Formula	Space group	System	Functional	Remark	Result
Co3Al2Si	P4/mmm	(110) surface, 3.9 Å film	hybrid DFT (HSE06)	-	density of states N(E) averaged over approximately E_F ± 0.2 eV 0.241 states/eV per atom; largest on-site spin moment 1.744 μ_B
Nb5Mo4Ru	P4/mmm	-	r2SCAN+SOC	-	density of states N(E) averaged over approximately E_F ± 0.2 eV 0.538 states/eV per atom
ZrRhCuIn (110) surface	F-43m	6.8 Å thick layer	DFT (PBEsol)	-	density of states N(E) averaged over approximately E_F ± 0.2 eV 0.672 states/eV per atom
Zr5Zn (110) surface	P4/mmm	4.5 Å thick layer	hybrid DFT (HSE06)	-	density of states N(E) averaged over approximately E_F ± 0.2 eV 0.952 states/eV per atom
Zr3N (11-20) surface	R-3c	14.0 Å thick layer	HSEsol	-	density of states N(E) averaged over approximately E_F ± 0.2 eV 0.575 states/eV per atom
ordered Hf0.5Zr0.5B2 (11-20) surface	P6/mmm	7.9 Å thick layer	hybrid DFT (HSE06)	-	density of states N(E) averaged over approximately E_F ± 0.2 eV 0.275 states/eV per atom
Hf5RuRh4 (110) surface	P4/mmm	4.6 Å thick layer	DFT (r2SCAN)	doubtful	density of states N(E) averaged over approximately E_F ± 0.2 eV 0.599 states/eV per atom
HfCo2Al5	I4/mmm	(100) surface, 3.9 Å film	DFT (PBEsol)	-	density of states N(E) averaged over approximately E_F ± 0.2 eV 1.163 states/eV per atom
Ti3TaIn2C2 (11-20) surface	P3m1	7.8 Å thick layer	hybrid DFT (HSE06)	-	density of states N(E) averaged over approximately E_F ± 0.2 eV 0.419 states/eV per atom
MgLa2	P4/mmm	-	SG4	-	density of states N(E) averaged over approximately E_F ± 0.2 eV 1.278 states/eV per atom
FePt8	I4/mmm	(100) surface, 8.3 Å film	hybrid DFT (HSE06)	-	density of states N(E) averaged over approximately E_F ± 0.2 eV 0.487 states/eV per atom; spin polarization near the Fermi level -9.74 %; largest on-site spin moment 3.821 μ_B
BaRhIn2	-	(001)-cut slab, ≈8 Å thick, In → Ga substitution at the outermost In sites	SCAN+rVV10	-	density of states N(E) averaged over approximately E_F ± 0.2 eV 0.292 states/eV per atom
MgAuCu2	I4/mmm	-	hybrid DFT (HSE06)	-	density of states N(E) averaged over approximately E_F ± 0.2 eV 0.241 states/eV per atom; ⟨v_F⟩ 13.60 10⁵ m/s
VW8	I4/mmm	(110) surface, 13.3 Å film	r2SCAN+rVV10	doubtful	density of states N(E) averaged over approximately E_F ± 0.2 eV 0.574 states/eV per atom
Zr3C2N	-	(10-10)-cut slab, thickness ≈ 8 Å, indexed as {211} in the underlying cubic cell	DFT-LDA	-	density of states N(E) averaged over approximately E_F ± 0.2 eV 0.613 states/eV per atom
V3CrMn (001) surface	Cmcm	6.1 Å thick layer	DFT (r2SCAN)	-	density of states N(E) averaged over approximately E_F ± 0.2 eV 1.085 states/eV per atom
VIrCuGa	-	(110)-cut slab, ≈10 Å thick, Cu → Au substitution at the outermost Cu sites	DFT (PBEsol)	-	density of states N(E) averaged over approximately E_F ± 0.2 eV 0.777 states/eV per atom
La5Ag4Al	P4/mmm	(101) surface, 11.0 Å film	DFT (r2SCAN)	-	density of states N(E) averaged over approximately E_F ± 0.2 eV 0.915 states/eV per atom
ordered SnS1.5Te0.5	Pmc2_1	2D slab, 1-layer	PBEsol+D3(BJ)	-	density of states N(E) averaged over approximately E_F ± 0.2 eV 0.137 states/eV per atom
MnFe2Ni2	R-3m	(0001) surface, 4.0 Å film	hybrid DFT (HSE06)	doubtful: the cells may be in different spin or electronic states, so their differences needn't come from the stated change	density of states N(E) averaged over approximately E_F ± 0.2 eV 0.322 states/eV per atom; spin polarization near the Fermi level -0.24 %
Ti2Ru	Cmcm	-	BEEF-vdW	-	density of states N(E) averaged over approximately E_F ± 0.2 eV 0.811 states/eV per atom
Nb3WCN3	P3m1	(11-20) surface, 7.3 Å film	hybrid DFT (HSE06)	-	density of states N(E) averaged over approximately E_F ± 0.2 eV 0.382 states/eV per atom
BaCuGa2	Cmcm	-	DFT (PBEsol)	-	density of states N(E) averaged over approximately E_F ± 0.2 eV 0.487 states/eV per atom
iron dinitride (FeN2)	Pnnm	(010) slab, 11.4 Å thick layer	DFT-LDA	-	density of states N(E) averaged over approximately E_F ± 0.2 eV 0.682 states/eV per atom